compound	symmetry	case	theory	δIS (Ir, rel. to Ir metal) [mm/s]
LaRhIr2B2	Cmmm	193Ir Mössbauer resonance	r2SCAN meta-GGA	0.17
BaIrAl9	P6_3/mmc	193Ir Mössbauer resonance	r2SCAN meta-GGA	0.78
Na2LiIrH6	P-3m1	193Ir Mössbauer resonance	r2SCAN meta-GGA	0.29
MnIrP	Pnma	193Ir Mössbauer resonance	r2SCAN meta-GGA	-0.45
FeRuIr2	P4/mmm	193Ir Mössbauer resonance	r2SCAN meta-GGA	0.67
Ba8IrAg2	C2/m	193Ir Mössbauer resonance	r2SCAN+rVV10	3.34
CoRh6Ir	P4/mmm	193Ir Mössbauer resonance	r2SCAN meta-GGA	0.82
BaSrIrCu	R3m	193Ir Mössbauer resonance	r2SCAN+rVV10	1.79
PuNiIr	Imma	193Ir Mössbauer resonance	r2SCAN meta-GGA	1.49
Zr2IrSi	P2_1/m	193Ir Mössbauer resonance	r2SCAN meta-GGA	2.07
SrZrTaIr2	I-4m2	193Ir Mössbauer resonance	r2SCAN meta-GGA	2.74
SrNiIrB2	I-4m2	193Ir Mössbauer resonance	r2SCAN meta-GGA	1.18
TaMnIrZn	I-4m2	193Ir Mössbauer resonance	r2SCAN meta-GGA	0.99
Y3MgRhIr2Zn2	Amm2	193Ir Mössbauer resonance	r2SCAN meta-GGA	2.17
Ag3IrCl2F6	C2/m	193Ir Mössbauer resonance	r2SCAN meta-GGA	-1.08
TiMnIrAl	I-4m2	193Ir Mössbauer spectrum	r2SCAN meta-GGA	0.99